crystal  case  method  remark  Gibbs energy of the product complex relative to the separated reactants (25 °C) [kJ/mol]
Si–O bond cleavage in Si(OSiH3)3-OH (SiO2 cluster model) by HF with H3PO4 in aqueous solution  extra explicit H2O: 3, etchant: 1 mol/L, preassociated, mechanism: associative  LC-ωPBE-D3(BJ)/SMD//B3LYP-D4  this method missed its lab check  24.1
aqueous cleavage of the Si-O bond of SiF3-OPO(OH)2 (a cluster model of phosphosilicate glass) by HF with H3O⁺  extra explicit H2O: 3, etchant: 1 mol/L, preassociated, mechanism: associative  LC-ωPBE-D3(BJ)/SMD//B3LYP-D4  this method missed its lab check  -16.1
reaction SiH2(OH)-SiH3 + OH⁻ (Si-Si cleavage, aqueous, Si cluster model)  associative pathway, 3 additional explicit waters, etchant concentration 1 mol/L  PBE0-D3(BJ)/SMD//B3LYP-D4  this method missed its lab check  -93.9
aqueous Si(NH2)3-CH2SiH3 + HF reaction (Si–C cleavage, SiCN cluster model)  associative pathway, 3 additional explicit waters, etchant concentration 1 mol/L  ωB97M-V/SMD//B3LYP-D4  this method missed its lab check  -130.1
reaction Si(SiH3)2(OH)-SiH3 + OH⁻ (Si-Si cleavage, aqueous, Si cluster model)  associative pathway, 3 additional explicit waters, etchant concentration 1 mol/L  ωB97M-V/SMD//B3LYP-D4  this method missed its lab check  -96.6
aqueous cleavage of the P-O bond of PO(OH)2-OSi(OH)3 (a cluster model of phosphosilicate glass) by HF with H3O⁺  extra explicit H2O: 3, etchant: 1 mol/L, preassociated, mechanism: associative  ωB97M-V/C-PCM//B3LYP-D4  this method missed its lab check  12.7
the aqueous cleavage of the Si-N bond of Si(OH)3-NHSiH3 (a cluster model of silicon nitride) by HF2⁻  3 further explicit waters, etchant at 1 mol/L, associative path  ωB97M-V/SMD//B3LYP-D4  this method missed its lab check  -34.7
the aqueous cleavage of the Hf-O bond of Hf(OH)3-OHf(OH)3 (a cluster model of HfO2) by F⁻  no further explicit waters, etchant at 1 mol/L, a path on which the metal first binds the new group  ωB97M-V/C-PCM//B3LYP-D4  this method missed its lab check; includes the metal's uptake of water; the metal may hold too few waters; with so few waters the separated reactants lie too high, so the etchant seems too reactive; forms with a further bridge, which can be much lower, were left out  1.6
the aqueous cleavage of the Zr-N bond of Zr(OH)3-NH2 (a cluster model of the oxidised surface of a nitride of Zr) by HF2⁻  3 further explicit waters, etchant at 1 mol/L, a path on which the metal first binds the new group  ωB97M-V/SMD//B3LYP-D4  this method missed its lab check; includes the metal's uptake of water; the metal may hold too few waters  -149.4
the aqueous cleavage of the Si-Si bond of SiH2(OH)-SiH2SiH3 (a cluster model of silicon) by HF2⁻  3 further explicit waters, etchant at 1 mol/L, associative path  PBE0-D3(BJ)/SMD//B3LYP-D4  this method missed its lab check  -74.7
reaction SiH2(OH)-Si(SiH3)3 + HF2⁻ (Si-Si cleavage, aqueous, Si cluster model)  associative pathway, 3 additional explicit waters, etchant concentration 1 mol/L  LC-ωPBE-D3(BJ)/SMD//B3LYP-D4  this method missed its lab check  -77.9
aqueous Ge–O bond-breaking reaction between H2O and Ge(OH)2F-OSiH3 (a molecular model of the oxide of SiGe)  associative reaction in pure water with 3 more waters included explicitly  r²SCAN-D4/SMD//B3LYP-D4  this method missed its lab check  8.2
hydrolytic cleavage of the silicon–oxygen bond of the SiO2 model compound Si(OH)2F-OSi(OH)3 by H2O in an aqueous medium  associative reaction in pure water with 3 more waters included explicitly  ωB97M-V/C-PCM//B3LYP-D4  this method missed its lab check  19.6
aqueous cleavage of the Hf-O bond of Hf(OH)3-OTi(OH)3 (a cluster model of doped or mixed HfO2) by HF  3 added explicit waters, c(etchant) = 1 mol/L, via initial addition of the new group to the metal  PBE0-D3(BJ)/SMD//B3LYP-D4  this method missed its lab check; includes the metal's uptake of water; the metal may hold too few waters; forms with a further bridge, which can be much lower, were left out  -54.1
aqueous SiH(GeH3)F-GeH3 + HF reaction (Si–Ge cleavage, SiGe cluster model)  associative pathway, 3 additional explicit waters, etchant concentration 1 mol/L  ωB97M-V/SMD//B3LYP-D4  this method missed its lab check  -69.8
HF2⁻-induced Ga–O cleavage of the anionic gallium silicate cluster model [Ga(OH)3-OSi(OH)3]⁻ in water  3 added explicit waters, c(etchant) = 1 mol/L, via initial addition of the new group to the metal  ωB97M-V/C-PCM//B3LYP-D4  this method missed its lab check; continuum solvation is poor at so high a charge; includes the metal's uptake of water; the metal may hold too few waters; forms with a further bridge, which can be much lower, were left out  1.3
SiH2(SiH2)5 + OH⁻ reaction in water (Si-Si cleavage at SiH2-SiH2, ring cluster model of a-Si)  associative pathway, 3 additional explicit waters, etchant concentration 1 mol/L  PBE0-D3(BJ)/SMD//B3LYP-D4  this method missed its lab check  -37.7
the aqueous cleavage of the Si-O bond of Si(NH2)3-OSiH3 (a cluster model of silicon oxynitride) by HF2⁻  3 further explicit waters, etchant at 1 mol/L, associative path  ωB97M-V/SMD//B3LYP-D4  this method missed its lab check  -5.9
cleavage of the Ge–O bond by aqueous OH⁻ in the GeCl(OH)2-OGeH3 cluster model of GeO2  associative pathway, 3 additional explicit waters, etchant concentration 1 mol/L  ωB97M-V/SMD//B3LYP-D4  this method missed its lab check  -41.4
the aqueous cleavage of the Si-N bond of Si(NHSiH3)2F-NHSiH3 (a cluster model of silicon nitride) by HF with acetic acid  3 further explicit waters, etchant at 1 mol/L, its parts already together, associative path  LC-ωPBE-D3(BJ)/SMD//B3LYP-D4  this method missed its lab check  -32.6
the aqueous cleavage of the Si-Si bond of Si(OH)3-SiH3 (a cluster model of silicon) by F⁻  no further explicit waters, etchant at 1 mol/L, associative path  ωB97M-V/C-PCM//B3LYP-D4  this method missed its lab check; with so few waters the separated reactants lie too high, so the etchant seems too reactive  -127.7
the aqueous cleavage of the Si-Si bond of SiH2(OH)-SiH2BH3⁻ (a cluster model of boron-doped silicon) by OH⁻  3 further explicit waters, etchant at 1 mol/L, associative path  LC-ωPBE-D3(BJ)/SMD//B3LYP-D4  this method missed its lab check; continuum solvation is poor at so high a charge  -93.7
the aqueous cleavage of the Ge-O bond of GeCl(OH)2-OGeH3 (a cluster model of GeO2) by HF2⁻  3 further explicit waters, etchant at 1 mol/L, associative path  ωB97M-V/C-PCM//B3LYP-D4  this method missed its lab check  -12.7
aqueous cleavage of the Hf-O bond of Hf(OH)3-OZr(OH)3 (a cluster model of doped or mixed HfO2) by HF with H3O⁺  via initial addition of the incoming ligand to the metal, 1 M etchant as a preformed complex, 3 added explicit waters  ωB97M-V/SMD//B3LYP-D4  this method missed its lab check; includes the metal's uptake of water; the metal may hold too few waters; forms with a further bridge, which can be much lower, were left out  -179.4
the aqueous cleavage of the Si-O bond of SiF3-OSiH3 (a cluster model of SiO2) by HF2⁻ with NH4⁺  3 further explicit waters, etchant at 1 mol/L, its parts already together, associative path  ωB97M-V/C-PCM//B3LYP-D4  this method missed its lab check  -29.7
Zn-O bond cleavage in Zn(OH)(H2O)2-OSn(OH)3 (a cluster model for In, Ga, Zn or Sn oxides such as IGZO or ITO) by HF2⁻ in aqueous solution  3 added explicit waters, c(etchant) = 1 mol/L, via initial addition of the new group to the metal  LC-ωPBE-D3(BJ)/SMD//B3LYP-D4  this method missed its lab check; includes the metal's uptake of water; the metal may hold too few waters; forms with a further bridge, which can be much lower, were left out  -89.0
cleavage of the Si–Ge bond by aqueous OH⁻ in the Si(GeH3)2(OH)-GeH3 cluster model of SiGe  associative pathway, 3 additional explicit waters, etchant concentration 1 mol/L  ωB97M-V/SMD//B3LYP-D4  this method missed its lab check  -83.4
Si(GeH3)(OH)2–GeH3 + H2O (aqueous Si–Ge cleavage assisted by H3PO4, SiGe cluster model)  associative pathway, 3 additional explicit waters, etchant concentration 1 mol/L  ωB97M-V/SMD//B3LYP-D4  this method missed its lab check  -76.6
Si–O bond breaking by OH⁻(aq) in the SiF3-OB(OH)2 cluster model of borosilicate glass  associative pathway, 3 additional explicit waters, etchant concentration 1 mol/L  LC-ωPBE-D3(BJ)/SMD//B3LYP-D4  this method missed its lab check  -82.4
the aqueous cleavage of the Ga-Sb bond of GaCl2(H2O)-SbH2 (a cluster model of GaSb) by HCl  3 further explicit waters, etchant at 1 mol/L, its parts already together, a path on which the metal first binds the new group  PBE0-D3(BJ)/SMD//B3LYP-D4  this method missed its lab check; includes the metal's uptake of water; the metal may hold too few waters  -7.4
silicon–carbon bond scission by the HF2⁻ ion in water for SiC or SiCO modeled as the cluster SiF3-CH(SiH3)2  associative pathway, 3 additional explicit waters, etchant concentration 1 mol/L  ωB97M-V/SMD//B3LYP-D4  this method missed its lab check  -119.2
aqueous cleavage of the Si-Si bond of Si(SiH3)(PH2)(OH)-SiH3 (a cluster model of silicon with phosphorus) by F⁻  associative pathway, 3 additional explicit waters, etchant concentration 1 mol/L  ωB97M-V/SMD//B3LYP-D4  this method missed its lab check  -63.3